Computed values

| Formula | Symmetry | Case | Functional | Remark | Result |
|---|---|---|---|---|---|
| cubic yttrium oxide | Ia-3, no. 206 | complex of a N-on-O substitution and a Si-on-Y substitution | HSE06 | - | E_b for (N_O–Si_Y)^4+ formed from N_O^3+ + Si_Y^+ (energy cost of separating the pair) 1.73 eV; E_b for (N_O–Si_Y)^3+ formed from N_O^2+ + Si_Y^+ (energy cost of separating the pair) 1.28 eV; E_b for (N_O–Si_Y)^2+ formed from N_O^+ + Si_Y^+ (energy cost of separating the pair) 1.38 eV; E_b for (N_O–Si_Y)^+ formed from N_O^0 + Si_Y^+ (energy cost of separating the pair) 0.83 eV; E_b for (N_O–Si_Y)^0 formed from N_O^- + Si_Y^+ (energy cost of separating the pair) 0.94 eV; E_b for (N_O–Si_Y)^2- formed from N_O^- + Si_Y^- (energy cost of separating the pair) 0.52 eV |
| Ba2GeP2 | P21/c | interstitial H | r²SCAN+rVV10 with HSE06 band edges | further charges may be stable | ZPL energy for hole capture by the -1 charge state 0.63 eV; reorganisation energy λ for hole capture by a centre of charge -1 0.27 eV; average phonon energy ⟨ħω⟩ for hole trapping at a defect of charge -1 50 meV; classical energy barrier for hole capture by multiphonon emission at charge -1 0.12 eV; emission peak energy for radiative hole capture in charge state -1 0.36 eV; PL band width W(300 K) for hole capture by the -1 state 0.32 eV |